compound & case & theory & remark & activation energy from the adsorbed state [eV] & saddle-point energy relative to the separated reactants [eV] & reverse barrier from the adsorbed products [eV] & effective activation energy E$_{a}$,eff (largest uphill climb from any state to a later one, desorption included) [eV] \\
\hline
α-cristobalite SiO2(101) with 4.9 single silanols per nm² & etch step (*O)3Si(OH) + FNO(g) → (*O)3SiF + OH(NO)(g) (FNO replacing OH), 1.63 nm² cell & ωB97M-V//r²SCAN+rVV10 with a CCSD(T) cluster correction & r2SCAN+rVV10 missed its lab check on barriers; a lower path may exist & 0.84 & 0.39 & 1.27 & 0.84 \\